Computed values

Compound & Symmetry & Case & Functional & Remark & E_form [eV per atom] \\
\hline
Zn4Se3Te & Amm2 & - & DFT-PBEsol & - & -0.58 \\
SnZrS4 & Imma, no. 74 & - & MACE-MPA-0+D3(BJ) (machine-learned potential) & - & -1.05 \\
marcasite-type ruthenium diarsenide & - & - & DFT-PBEsol & - & -0.42 \\
MoP & P-6m2 & - & DFT-PBEsol & - & -0.77 \\
SnGeF4 & C2221, no. 20 & - & PET-MAD-S 1.6 (machine-learned potential) & - & -2.30 \\
Na6B2Se5S & P1 & - & DFT-r2SCAN & - & -1.00 \\
MoReS4 & Pmma & sheet, 1 layer & DFT-PBE & doubtful: it includes the strain energy of another functional's geometry & -0.59 \\
GaIn2P2Sb & P3m1, no. 156 & - & DFT-PBEsol & - & -0.11 \\
Hf3S5Se & R3, no. 146 & - & PBE+D3(BJ) & - & -1.64 \\
Cu3Fe & P4/mmm, no. 123 & - & DFT-PBE & - & 0.08 \\
VZrHfSe6 & P3m1, no. 156 & - & SevenNet-l3i5 (machine-learned potential) & doubtful: it includes the strain energy of another functional's geometry & -0.85 \\
B2TaNbO8 & I-4m2 & - & MACE-MPA-0+D3(BJ) (machine-learned potential) & - & -2.80 \\
K3B2Ta3O12 & P-62m, no. 189 & - & DFT-PBE & doubtful: it includes the strain energy of another functional's geometry & -2.62 \\
GaTiSb & Fdd2, no. 43 & - & DFT-PBE & - & -0.34 \\
Nb3TaN4 & Imm2, no. 44 & - & DFT-r2SCAN & doubtful: it includes the strain energy of another functional's geometry & -1.29 \\
Nb2Ta2Se3STe4 & - & isolated sheet & PBE+rVV10L & doubtful: it includes the strain energy of another functional's geometry & -0.58 \\